rev-vdW-DF2 gives the surface reaction NH$_{3}$(ads) → NH$_{2}$(ads) + H(ads) on Mo(110) precovered with 2.3 ethylcyclopentadienyl groups per nm² (1.75 nm² cell) a N-H bond length in the transition state (breaking bond) of 1.34 Å, a magnitude of the imaginary vibrational wavenumber at the saddle point, slab kept rigid of 1282 cm-1, a net charge on the adsorbate at the saddle point (Bader partitioning) of -0.31 e and a zero-point energy contribution to the forward activation barrier of -0.19 eV.